Q: What does HSE06 ΔSCF give for an Al atom (bonded to 4 O at 1.72 to 1.90 Å and 1 Cl at 2.43 Å; bonded to the added Cl; 0.8 Å into the amorphous Al2O3 from the interface) at an O vacancy with added Cl (charge +1; 2.1 Å into the amorphous Al2O3 from the interface) in a stack of amorphous Al₂O₃ film on bixbyite-phase In₂O₃(001) (remark: atoms' shifts narrowly missed their lab check; one small model of the interface; includes a wider rearrangement of the stack; the frozen core made Al's shifts 12% off in test molecules)?
A: The aluminum 2p binding energy minus its average over the interior of the amorphous Al₂O₃ lacking the defect is -0.47 eV.

Task: estimate the HSE06 ΔSCF result for an Al atom (bonded to 4 O at 1.70 to 1.79 Å; 2.1 Å from the defect's centre; 0.2 Å into the amorphous InGaZnO4 from the interface) at an O vacancy (charge +2; 0.2 Å into the amorphous InGaZnO4 from the interface) in a stack of amorphous InGaZnO₄ capped with amorphous Al₂O₃ (remark: atoms' shifts narrowly missed their lab check; one small model of the interface; includes a wider rearrangement of the stack; the frozen core made Al's shifts 12% off in test molecules).
Answer: Al 2p core-level shift (CLS) referenced to the same atom in the defect-free cell 0.04 eV

Task: estimate the PBEsol ΔSCF on r2SCAN geometries result for an Y atom occupying an Al lattice site next to a H interstitial defect in aluminum nitride (charge +1, atom: Al with 4 N at 1.85 to 1.98 Å, 2.1 Å from the defect) (remark: such values missed their lab check, which had only other elements).
Answer: Al 2p core-level binding energy shift from the defect-free crystal 0.81 eV

Task: estimate the r2SCAN ΔSCF on HSE06 geometries result for an Al atom (bonded to 3 N at 1.87 to 1.91 Å; 1.9 Å from the defect's centre; 1.0 Å into the Al0.25Ga0.75N from the interface at the N face (000-1) of GaN) at an N vacancy (charge 0; spin moment 1 μB; 1.6 Å into the Al0.25Ga0.75N from the interface at the N face (000-1) of GaN) in a stack of coherently strained Al₀.₂₅Ga₀.₇₅N on GaN(0001) (remark: atoms' shifts narrowly missed their lab check; one small model of the interface; the alloy is an ordered stand-in; the mean of any spin-split line; includes a move of the unpaired electrons, which photoemission may not show; the frozen core made Al's shifts 12% off in test molecules).
Answer: Al 2p core-level shift (CLS) referenced to the same atom in the defect-free cell -0.03 eV

Task: estimate the PBEsol ΔSCF on r2SCAN geometries result for an Al atom occupying a Zr lattice site next to a Ge atom occupying a Zr lattice site in monoclinic zirconium dioxide [P2₁/c] (charge -1, atom: Al with 6 O at 1.88 to 2.23 Å, part of the defect) (remark: such values missed their lab check, which had only other elements).
Answer: Al 2p BE shift referenced to the aluminum-on-zirconium defect with charge -1 -0.26 eV

Task: estimate the PBEsol ΔSCF on r2SCAN geometries result for an Al atom (bonded to 1 N at 2.07 Å and 5 Ti at 2.65 to 3.00 Å; bonded to the added N; in the electrode's outer plane) at interstitial N (0.3 Å outside the electrode's outer plane) in a stack of non-crystalline HfO₂ confined between the (001) faces of two Ti₃AlC electrodes (remark: atoms' shifts narrowly missed their lab check; one small model of the interface; the stack's own moments are left out; the frozen core made Al's shifts 12% off in test molecules).
Answer: Al 2p core-level shift (CLS) referenced to the same atom in the defect-free cell 0.42 eV, initial-state Al 2p binding energy shift relative to the same atom in the defect-free structure 0.30 eV and screening part of the defect-induced Al 2p core-level shift (same atom, with vs. without the defect) 0.12 eV

Q: What does PBEsol ΔSCF on r2SCAN geometries give for an oxygen divacancy in rhombohedral perovskite LAO (charge 0, atom: Al with 4 O at 1.90 to 1.91 Å, 1.9 Å from the defect) (remark: such values missed their lab check, which had only other elements)?
A: The Al 2p core-level binding energy shift from the defect-free crystal is -0.88 eV.